Computed values

Compound; Symmetry; Method; Result; observed
HfTi4Ta; P6/mmm, hexagonal; PET-OMAD; (∂P/∂T)_V at 300 K (MLIP) 2.25 MPa/K; -
PtB; P63/mmc, hexagonal; r2SCAN meta-GGA; total magnetic moment per atom 0.0 μB/atom; -
YPaO4; I41/amd, tetragonal; HSE06 hybrid DFT; calculated bandgap 4.5 eV; -
Cu2ZnSiTe4; Pmm2, orthorhombic; r2SCAN+rVV10; "theoretical density 5.77 g cm⁻³; decomposition energy (negative if stable) 41 meV per atom; atomisation energy per atom 3.27 eV per atom; N(EF) 0.10 per eV per atom"; Cu2ZnSiTe4 (stannite, I-42m): density = 5.77 g/cm³ (300 K, X-ray)